- Rb4TlF5 (space group I4, no. 79): r2SCAN average QTAIM charge of Rb 0.88 e, average QTAIM charge of Tl 0.80 e, average QTAIM charge of F -0.87 e